First-principles data

Compound  Case  Theory  Remark  Mo Bader charge (ground state) [e]  Final-state Bader charge of Mo, including the core-hole charge [e]  Range of initial-state Mo 3d5/2 core-level shifts among like atoms (max − min) [eV]
clean Mo(110) surface  surface Mo atom (bonded to 10 Mo, and to N of the adsorbate; 0.1 Å above the adsorbate-free surface's top heavy atom; one of 4 alike) beside the adsorbed product of the step N2H4 → NH2* + NH2* (N2H4 dissociates at its N-N bond), θ = 0.89 nm⁻²  r2SCAN on r2SCAN+rVV10 geometries  the product may have lower forms  0.27  -0.17  0.08